Calculated properties

formula, case, theory, remark, electronic reaction energy [eV], reaction free energy with each gas at 1 bar (200 °C) [eV], reaction free energy with each gas at 1 bar (300 °C) [eV], reaction free energy with each gas at 1 bar (400 °C) [eV]
reaction MoH2Cp2(g) + 4 H2(g) → Mo(s) + 5 C2H4(g), -, rev-vdW-DF2, "this method missed its lab check, putting depositions too far uphill", -0.02, -0.22, -0.40, -0.56
reaction 4 CoSi(s) + [CoCl2]2(g) → 3 Co2Si(s) + SiCl4(g), -, r2SCAN+rVV10//rev-vdW-DF2, "this method missed its lab check, putting depositions too far uphill", -2.62, -2.24, -2.16, -2.09
the reaction 16/3 Al3Sc(s) + Sc(Me-amd)3(g) → 4 Al4C3(s) + 1/3 ScH2(s) + 6 ScN(s) + 79/6 H2(g), "Me-amd: N,N'-dimethylacetamidinate", optB88-vdW//rev-vdW-DF2, "this method missed its lab check, putting depositions too far uphill", -16.68, -25.33, -26.45, -27.61
the reaction Rh(acac)(CO)2(g) + 2 SiH2Cl2(g) → RhSi(s) + CH3CCH(g) + SiCl2(g) + CH2CO(g) + 2 CO(g) + 1/2 H2(g) + 2 HCl(g) + H2O(g), acac: acetylacetonate, rev-vdW-DF2, "this method missed its lab check, putting depositions too far uphill", 5.66, 1.41, 0.60, -0.20
reaction Ir(CH2CHCHCH2)Cp(g) → Ir(s) + 9/2 C2H2(g) + H2(g), -, optB88-vdW//rev-vdW-DF2, "this method missed its lab check, putting depositions too far uphill", 8.53, 4.48, 3.75, 3.02
reaction Rh(acac)(cod)(g) + 67/2 H2O2(g) → Rh(s) + 13 CO2(g) + 43 H2O(g), "acac: acetylacetonate, cod: 1,5-cyclooctadiene", RPBE//rev-vdW-DF2, "this method missed its lab check, putting depositions too far uphill", -106.39, -121.35, -124.29, -127.16
"gas-to-solid reaction forming one MoSi₂(s) from MoBr₄(g) and 4/3 Si₃H₈(g), with 2 SiBr₂(g) and 16/3 H₂(g) as by-products", -, RPBE//rev-vdW-DF2, "this method missed its lab check, putting depositions too far uphill", -0.89, -3.69, -4.21, -4.73
reaction Ru(dmbd)(CO)3(g) + 17 O3(g) → Ru(s) + 6 CO2(g) + 3 CO(g) + 17 O2(g) + 5 H2O(g), "dmbd: 2,3-dimethylbutadiene", optB88-vdW//rev-vdW-DF2, "this method missed its lab check, putting depositions too far uphill", -55.47, -64.30, -66.16, -67.98
reaction RhF6(g) + 7 AlI3(g) → RhAl(s) + 6 AlFI2(g) + 9/2 I2(g), -, rev-vdW-DF2, "this method missed its lab check, putting depositions too far uphill", -8.57, -10.37, -10.73, -11.08
the reaction 9/4 MoSi2(s) + Mo(PF3)6(g) → 11/4 MoP2(s) + 1/2 MoP(s) + 9/2 SiF4(g), -, optB88-vdW//rev-vdW-DF2, "this method missed its lab check, putting depositions too far uphill", -14.75, -17.21, -17.67, -18.13
the reaction 23 Mo(s) + Mo(CH2CHCH2)4(g) → 12 Mo2C(s) + 10 H2(g), -, rev-vdW-DF2, "this method missed its lab check, putting depositions too far uphill", -7.78, -15.34, -16.41, -17.52
the reaction TiBr4(g) + 4 SiH4(g) → TiSi2(s) + 2 SiBr2(g) + 8 H2(g), -, rev-vdW-DF2, "this method missed its lab check, putting depositions too far uphill", 2.36, -0.72, -1.29, -1.88
reaction Cu(hfac)(vtms)(g) + 3 AlH3(N(CH3)3)(g) → CuAl2(s) + AlH2(hfac)(g) + vtms(g) + 3 N(CH3)3(g) + 7/2 H2(g), "hfac: hexafluoroacetylacetonate, vtms: vinyltrimethylsilane, SiC5H12", r2SCAN+rVV10//rev-vdW-DF2, "this method missed its lab check, putting depositions too far uphill", -1.35, -4.36, -4.94, -5.53
the reaction Pt(acac)2(g) + SiH3N(CH3)2(g) → PtSi(s) + 2 CH3C(O)CHCCH2(g) + CH3NCH2(g) + H2(g) + 2 H2O(g), acac: acetylacetonate, optB88-vdW//rev-vdW-DF2, "this method missed its lab check, putting depositions too far uphill", 2.50, -0.97, -1.63, -2.29
reaction Nb(CH3O)5(g) + 2 SiCl4(g) → NbSi2(s) + 5 CO(g) + 7/2 H2(g) + 8 HCl(g), -, rev-vdW-DF2, "this method missed its lab check, putting depositions too far uphill", 15.51, 4.92, 3.10, 1.27
reaction WO2Cl2(g) + 5 SiH3N(CH3)2(g) → WSi2(s) + 5 CH3NCH2(g) + SiCl2(g) + 2 SiO(g) + 10 H2(g), -, optB88-vdW//rev-vdW-DF2, "this method missed its lab check, putting depositions too far uphill", 9.78, 1.28, -0.23, -1.74
the reaction Co(EtCp)2(g) + Al(C2H5)3(g) → CoAl(s) + 2 cyclo[C(CHCH3)CHCHCHCH](g) + 2 C2H4(g) + C2H6(g) + 3/2 H2(g), -, rev-vdW-DF2, "this method missed its lab check, putting depositions too far uphill", 1.82, -1.55, -2.15, -2.75
reaction TaCp(CO)4(g) + 2 SiCl4(g) + 13/2 H2(g) → TaSi2(s) + 5/2 C2H4(g) + 4 CO(g) + 8 HCl(g), -, optB88-vdW//rev-vdW-DF2, "this method missed its lab check, putting depositions too far uphill", 8.94, 5.00, 4.15, 3.32
reaction Ti(N(CH3)2)2Cl2(g) + 13 AlH(CH3)2(g) → Al3Ti(s) + 2 Al(N(CH3)2)(CH3)2(g) + 6 Al(CH3)3(g) + 2 Al(CH3)2Cl(g) + 13/2 H2(g), -, rev-vdW-DF2, "this method missed its lab check, putting depositions too far uphill", -6.90, -6.68, -6.70, -6.72
the reaction RuCl2(CO)3(g) + 4 [AlH(CH3)2]2(g) → RuAl6(s) + 2 AlCl(g) + 3 CO(g) + 4 H2(g) + 16 CH3(g), -, r2SCAN+rVV10//rev-vdW-DF2, "this method missed its lab check, putting depositions too far uphill", 30.44, 15.61, 12.92, 10.25
the reaction RuCl2(CO)3(g) + 4 Al(CH3)3(g) → RuAl2(s) + 2 Al(CH3)2Cl(g) + 3 CO(g) + 8 CH3(g), -, RPBE//rev-vdW-DF2, "this method missed its lab check, putting depositions too far uphill", 11.05, 5.15, 4.09, 3.05
reaction Ni(EtCp)2(g) + 3 Al(N(CH3)2)3(g) → NiAl3(s) + 2 cyclo[C(CHCH3)CHCHCHCH](g) + 9 CH3NCH2(g) + 11/2 H2(g), -, RPBE//rev-vdW-DF2, "this method missed its lab check, putting depositions too far uphill", 9.97, -0.83, -2.69, -4.56
the reaction 3 MoO2Cl2(g) + 5 Si2Cl6(g) + 6 H2(g) → Mo3Si(s) + 9 SiCl4(g) + 6 H2O(g), -, rev-vdW-DF2, "this method missed its lab check, putting depositions too far uphill", -4.59, -4.07, -4.15, -4.20
reaction 55/14 Ni2Si(s) + NiCl2(g) → 2/7 Ni31Si12(s) + 1/2 SiCl4(g), -, RPBE//rev-vdW-DF2, "this method missed its lab check, putting depositions too far uphill", -1.92, -1.41, -1.31, -1.21
reaction 8 Mo(s) + Zn(C2H5)2(g) → 4 Mo2C(s) + Zn(s) + 5 H2(g), -, rev-vdW-DF2, "this method missed its lab check, putting depositions too far uphill", -1.86, -4.88, -5.28, -5.71
reaction Ni(iPr-dad)2(g) + SiH4(g) → NiSi(s) + 10/3 CH3CHCH2(g) + 2 CH3CN(g) + 2 HCN(g) + 4 H2(g), "iPr-dad: 1,4-diisopropyl-1,4-diazabutadiene", optB88-vdW//rev-vdW-DF2, "this method missed its lab check, putting depositions too far uphill", 5.69, -2.54, -4.03, -5.52
reaction Ni(iPr-dad)2(g) + 25/2 AlH(CH3)2(g) → NiAl(s) + 23/2 AlH2(CH3)(g) + 17/2 CH3CCH(g) + 4 HCN(g) + 12 H2(g), "iPr-dad: 1,4-diisopropyl-1,4-diazabutadiene", r2SCAN+rVV10//rev-vdW-DF2, "this method missed its lab check, putting depositions too far uphill", 35.89, 16.99, 13.88, 10.79
the reaction 3 Rh(CH2CHCH2)3(g) + 8 SiH2I2(g) → Rh3Si4(s) + 4 SiI4(g) + 9 CH3CHCH2(g) + 7/2 H2(g), -, RPBE//rev-vdW-DF2, "this method missed its lab check, putting depositions too far uphill", -11.46, -14.79, -15.56, -16.32
reaction 4 CoSi(s) + Co(CH2CHCH2)(CO)3(g) → 5/2 Co2Si(s) + 3/2 SiO2(s) + 19/4 C(s) + 5/4 CH4(g), -, r2SCAN+rVV10//rev-vdW-DF2, "this method missed its lab check, putting depositions too far uphill", -9.76, -9.09, -8.96, -8.82
the reaction 3 IrH(PF3)4(g) + 5 SiH4(g) → Ir3Si5(s) + 12 PF3(g) + 23/2 H2(g), -, rev-vdW-DF2, "this method missed its lab check, putting depositions too far uphill", 0.19, -10.96, -13.04, -15.11
reaction 17 NiSi(s) + Ni(CH2CHCH2)Cp(g) → 9 Ni2Si(s) + 8 SiC(s) + 5 H2(g), -, optB88-vdW//rev-vdW-DF2, "this method missed its lab check, putting depositions too far uphill", -4.34, -7.09, -7.47, -7.83
reaction 15 Ni2Si(s) + Ni(iPr-dad)2(g) → Ni31Si12(s) + Si3N4(s) + 8 C(s) + 8 CH4(g), "iPr-dad: 1,4-diisopropyl-1,4-diazabutadiene", rev-vdW-DF2, "this method missed its lab check, putting depositions too far uphill", -9.31, -14.12, -14.98, -15.81